Computed values

| Formula | System | Method | Remark | Transition level above valence band of InP (+2/+1) [eV] | Transition level above valence band of InP (+2/0) [eV] |
|---|---|---|---|---|---|
| an O vacancy near the interface of Al2O3 on In-terminated InP(001) | 0.7 Å into the amorphous Al2O3 from interface 2, the lower cation-terminated (001) face of InP against Al2O3, at a site bonded to 2 Al + 1 In | DFT-r2SCAN | one site in one model; one charge is only metastable; a lower structure may be missing; the same calculation in HSE06 missed its lab check | -0.07 | -0.13 |